First-principles data

At the r²SCAN+D3(BJ)-ATM level, a substitutional W impurity at the Ta site (WTa) in copper(II) tantalate in Immm (1 of 8 replaced) shows a calculated widest gap near the Fermi level of 0.577 eV and a calculated gap between filled and empty levels of 0.000 eV. In experiments on undoped CuTa2O6 (phase not stated), the band gap is 2.4 eV (approximate). At the HSE06 hybrid DFT level, the (010) surface of LiO3 in Imm2 (12.4 Å film) shows a density of states within about 0.2 eV of the Fermi level of 0.136 states/eV per atom. At the r2SCAN meta-GGA level, a substitutional Ga impurity at the Al site (GaAl) (next to 12 Sc) in Sc5Al3 in C2/m (1 of 12 replaced) shows a substitution energy of -0.32 eV. At the revTPSS level, RaAgSF in P4/nmm (remark: doubtful: it includes the strain energy of another functional's geometry) shows an energy of formation of -1.97 eV per atom.